DFT results

Crystal & Case & Method & Remark & E$_{seg}$ relative to a substitutional site in bulk NiAl (negative if bound) [eV] \\
\hline
Mn substituting for Ni at the Σ3 (112)[1-10] symmetric tilt grain boundary in NiAl with the CsCl structure & most compressed Ni substitutional site, solute coverage 1/0.80 nm⁻² & r2SCAN & not checked against measurements & 0.04 \\